Calculated properties

## Ti$_{3}$MnRh$_{2}$ (P4/mmm), molybdenum substitutional on titanium (14-fold site), 1 in 12
r²SCAN+SOC results
substitution energy: 1.67 eV

## Sc$_{3}$Pt$_{7}$Si$_{4}$ (P$\bar{1}$), neutral silicon antisite on the platinum site (next to 4 Si), 28-atom cell, from the pure elements
DFT (r2SCAN) results
formation energy: 2.38 eV

## orthorhombic TlO4Cl (Pnma), (010) surface, 8.6 Å film
HISS results
remark: doubtful: it includes the strain energy of another functional's geometry
surface energy: 0.12 J/m2

## Sr$_{3}$Au$_{2}$Zn$_{2}$As$_{4}$ (C2/m)
PET-MAD-S 1.6+D3(BJ) (machine-learned potential) results
volume: 23.4 Å³/atom

## TiMnCoPt (F$\bar{4}$3m), scandium substitutional on titanium, 1 in 8
DFT (r2SCAN) results
remark: doubtful: it includes the strain energy of another functional's geometry
substitution energy: -0.23 eV

## Hf$_{2}$SiGeO$_{8}$ (I$\bar{4}$m2)
DFT (r2SCAN) results
electron effective mass: 0.59 m_e

## Na$_{2}$HgF$_{4}$(001) surface (C2/m), 15.3 Å film
DFT (LDA) results
ionization potential: 6.81 eV

## MgCd3Hg4Te8 (Pmm2)
revPBE0 results
theoretical widest gap near the Fermi level: 1.276 eV
theoretical gap between filled and empty levels: 1.276 eV